Calculated properties

[GFN1-xTB (tight binding)] Ti3GeO8 in P3m1, +1% equibiaxial strain in (11-20) (remark: doubtful): mean electron effective mass = 2.29 m_e
[LDA] CaMnSO2 in P4/mmm, at 2 GPa: lattice constant a = 3.692 Å, lattice constant c = 4.599 Å, density = 4.215 g/cm³, mean distance to the nearest neighbour = 2.089 Å, shortest distance from Mn to its first shell of neighbours = 1.846 Å, longest distance from Mn to its first shell of neighbours = 1.846 Å
[PBEsol] NbAsP in Cm: density of states within about 0.4 eV of the Fermi level = 0.154 states/eV per atom
[optB88-vdW] PTaC2 in P3m1: density of states within about 0.4 eV of the Fermi level = 0.197 states/eV per atom